Q: What does harmonic transition-state theory on optB88-vdW//rev-vdW-DF2 give for the reaction Rh(C2H4)2(Cp)* + H* → Rh(C2H4)2* + CpH* on Rh(211) (remark: the same calculation in rev-vdW-DF2 missed its lab check on barriers; only an estimate, as no saddle converged)?
A: The 200 °C forward rate constant per site at unit coverages, log10(k/s⁻¹) is 5.5, the 300 °C forward rate constant per site at unit coverages, log10(k/s⁻¹) is 6.9 and the 400 °C forward rate constant per site at unit coverages, log10(k/s⁻¹) is 7.9.